With rev-vdW-DF2, we obtain for SiH3N(CH3)2 adsorbed on Si-terminated PtSi(011) (axes b < a < c) precovered with 3.8 N(CH3)2 per nm² (slab cell with a surface area of 1.58 nm²) (remark: this method missed its lab check on clean surfaces) an adsorption energy E$_{ads}$ (negative = bound) of -0.41 eV and an adsorption energy relative to that on the clean surface (positive = destabilized) of 0.98 eV.